When Ta$_3$Te$_2$ (space group I4/mmm) is calculated with DFT-LDA, the magnetization M is 0.0 μ_B/atom.

We ran r2SCAN meta-GGA on ZnGa2GeN4 (space group Pmn21) and found that its magnetization M is 0.0 μ_B/atom.

We ran r2SCAN meta-GGA on Sc$_3$HgN (space group Pm$\bar{3}$m) and found that its magnetization M is 0.0 μ_B/atom.

When Ba$_2$CuO$_4$ (space group I4/mmm) is calculated with r2SCAN+rVV10, the magnetization M is 0.0 μ_B/atom.

When Rh3Tl2S2 (space group R-3m) is calculated with r2SCAN meta-GGA, the magnetization M is 0.0 μ_B/atom.

When Bi$_3$SiO$_7$ (space group P6$_3$) is calculated with r2SCAN meta-GGA (remark: the magnetic order is undecided), the magnetization M is 0.1 μ_B/atom.

When CaMg$_2$Au (space group Cmcm) is calculated with r2SCAN meta-GGA, the magnetization M is 0.0 μ_B/atom.

When Rh$_2$SnAs (space group Pmn2$_1$) is calculated with r2SCAN meta-GGA, the magnetization M is 0.0 μ_B/atom.